When a C₃≡Si• centre near the nitrided SiO2/4H-SiC interfaces on the polar faces (0.7 Å into the 4H-SiC from interface 1, the Si face, (0001), of 4H-SiC against nitrided SiO2, total charge -1, reaction: Si-H + H in a bond of the channel → bare Si + H2) is calculated with HSE06 (remark: one path at one site in one model; the bonds that change differ from those named; only one step of a longer route, starting from an intermediate; this method missed its lab check), the energy of the initial state relative to the neutral dangling bond alone, H2 in the gas and an electron at the conduction edge of 4H-SiC is -0.74 eV, the energy of the transition state relative to the neutral dangling bond alone, H2 in the gas and an electron at the conduction edge of 4H-SiC is 0.76 eV and the energy of the final state relative to the neutral dangling bond alone, H2 in the gas and an electron at the conduction edge of 4H-SiC is 0.02 eV.